Calculated properties

Calculations on a surface Cu atom (bonded to 7 Cu, and to N of the adsorbate; 0.1 Å above the adsorbate-free surface's top heavy atom; one of 2 alike) beside the adsorbed product of the step NH3 → NH2* + H* (NH3 dissociates at a bond to H) on bare Cu(110) slab (coverage 0.93 × 10¹⁴ cm⁻²) with RPBE ΔSCF on r²SCAN+rVV10 geometries (remark: the product may have lower forms) yield a Cu 2p3/2 binding energy (referenced to the Fermi level, calibrated to one measured line) of 932.33 eV and a Cu 2p3/2 chemical shift referenced to the substrate's own Cu 2p3/2 line of -0.48 eV.
With HSE06 ΔSCF on r²SCAN+rVV10 geometries, we obtain for a surface Cu atom (bonded to H and O, and to Si of the adsorbate; 0.6 Å below the adsorbate-free surface's top heavy atom; one of 2 alike) beside reacted Si2H6 (split into SiH3 (on Cu and O) and SiH3 (on Cu)) on Cu2O(111) (clean surface) (coverage 0.81 × 10¹⁴ cm⁻²) (remark: its lab check passed, but had no case like this; another termination may be more stable; the surface is metastable, as it has a lower form; includes a rearrangement of the slab; its calibration, in a metal, may not carry over; other products may be lower; less sure for a transition metal in a compound) a Cu 2p3/2 BE (vs. E_vac of the adsorbate-free surface, one-point calibration to experiment) of 938.37 eV.